Formula; Space group; Theory; Remark; Formation energy [eV/atom]
GaFe₂; Cmmm; BLYP; doubtful: it includes the strain energy of another functional's geometry; 0.13